Computed values

Task: estimate the r²SCAN result for Ti2Zn3Si [P63/mmc].
Answer: volume 14.4 Å3/atom

Q: What does r²SCAN give for Mn$_{2}$Ru$_{3}$Sn [P$\bar{3}$m1]?
A: The heat of formation is -0.15 eV per atom.

Q: What does r²SCAN give for InSi$_{3}$N$_{5}$ [Pna2$_{1}$]?
A: The crystallographic density D$_{x}$ is 4.25 g/cm3, the energy above the lowest-energy combination of other phases is 33 meV/atom and the E$_{coh}$ is 5.47 eV per atom.

Task: estimate the r²SCAN result for MgVO$_{2}$(101) [P2/c].
Answer: ionization energy 1.84 eV

Task: estimate the r²SCAN result for CrHfF$_{6}$ [I4/mmm].
Answer: net magnetization 0.00 Bohr magnetons per atom

Task: estimate the HSE06 result for Ba2PaVO6 [Fm-3m].
Answer: volume 14.8 Å3/atom

Task: estimate the r2SCAN+rVV10 result for ordered AlTe$_{0.5}$S$_{2.5}$ [P3m1].
Answer: heat of formation -0.71 eV per atom

Q: What does r²SCAN give for Cu$_{2}$TaO$_{4}$ [P4$_{1}$22]?
A: The maximum local magnetic moment is 0.48 μ_B, the J$_{s}$ is 0.15 T, the magnitude of the spin polarization at the Fermi level is 100 % and the ferromagnetic stabilization energy relative to the lowest competing magnetic order is 6 meV per magnetic atom.

Task: estimate the PBEsol+DMFT at 600 K with a fixed double counting, paramagnetic result for Ca3Ti2VN6 [P-3m1] (double counting: fixed, bands: pbesol, kelvin: 600).
Answer: DMFT bandgap E$_{g}$ in the PM phase 0.0 eV, DMFT mass renormalization 1.60, DMFT-calculated electronic heat capacity coefficient per f.u. 18.9 mJ/(mol K²), maximum persistent local moment μ$_{loc}$ (one Cartesian component, paramagnetic DMFT) 0.58 μ_B and largest equal-time local moment ⟨m_z²⟩^(1/2) from dynamical mean-field theory (DMFT) 1.72 μ_B

Task: estimate the r2SCAN+rVV10 result for HfRuTaO7 [Cc].
Answer: net magnetization 0.00 Bohr magnetons per atom

Task: estimate the r2SCAN+DMFT at 600 K, paramagnetic result for Ba$_{3}$RhNb$_{4}$O$_{15}$ [P4/mbm] (double counting: following, bands: r2scan, kelvin: 600).
Answer: DMFT bandgap E$_{g}$ in the PM phase 0.0 eV, DMFT mass renormalization 1.28, DMFT-calculated electronic heat capacity coefficient per f.u. 9.4 mJ/(mol K²), maximum persistent local moment μ$_{loc}$ (one Cartesian component, paramagnetic DMFT) 0.24 μ_B and largest equal-time local moment ⟨m_z²⟩^(1/2) from dynamical mean-field theory (DMFT) 1.30 μ_B

Q: What does HSE06 give for Zr2P3NO13 [Cc]?
A: The theoretical bandgap is 3.01 eV.

Task: estimate the r²SCAN result for TlYNbO$_{2}$ [I4/mmm].
Answer: crystallographic density D$_{x}$ 8.03 g/cm3, energy above the lowest-energy combination of other phases 225 meV/atom, E$_{coh}$ 5.82 eV per atom and D(E$_{F}$) 0.27 per eV per atom

Task: estimate the HSE06 result for CuFe$_{3}$O$_{6}$ [Ia$\bar{3}$].
Answer: volume 10.2 Å3/atom

Q: What does r2SCAN+rVV10 give for IrO$_{3}$ [P4$_{2}$/mnm]?
A: The heat of formation is -0.63 eV per atom.

Q: What does r2SCAN+U give for GaVO$_{3}$ [P$\bar{1}$]?
A: The maximum local magnetic moment is 1.50 μ_B, the J$_{s}$ is 0.00 T and the ferromagnetic stabilization energy relative to the lowest competing magnetic order is -12.5 meV per magnetic atom.

Task: estimate the PBEsol result for Sc$_{2}$V$_{5}$Fe$_{4}$Ni$_{2}$Sb$_{7}$ [I$\bar{4}$m2] (remark: the magnetic order is undecided).
Answer: net magnetization 0.05 Bohr magnetons per atom

Q: What does r²SCAN give for BaLa5Ga3 [P4] (remark: the magnetic order is undecided)?
A: The maximum local magnetic moment is 0.11 μ_B, the J$_{s}$ is 0.04 T and the magnitude of the spin polarization at the Fermi level is 10 %.

Q: What does a test of r2SCAN+rVV10's magnetic order (no splitting calculated) give for Cs$_{4}$TlCl$_{6}$ [P4/mnc] (remark: not an altermagnet)?
A: The average altermagnetic splitting ⟨ΔE⟩ from HSE06 is 0.000 eV.

Task: estimate the r²SCAN result for Li$_{5}$Nb$_{6}$O$_{18}$ [P1].
Answer: crystallographic density D$_{x}$ 4.57 g/cm3, energy above the lowest-energy combination of other phases 54 meV/atom and E$_{coh}$ 6.08 eV per atom

Q: What does PBEsol give for Mg$_{5}$Nb$_{3}$O$_{12}$ [R3c]?
A: The volume is 10.9 Å3/atom.

Q: What does r2SCAN+rVV10 give for Zr$_{5}$Bi$_{2}$As [I4/mcm] (no spin)?
A: The volume is 21.8 Å3/atom.

Q: What does r²SCAN give for NaLi$_{2}$B$_{3}$C$_{3}$ [Pnma]?
A: The heat of formation is -0.32 eV per atom.

Q: What does r2SCAN+U give for Cu$_{3}$VO$_{3}$ [P$\bar{3}$]?
A: The heat of formation is -1.20 eV per atom.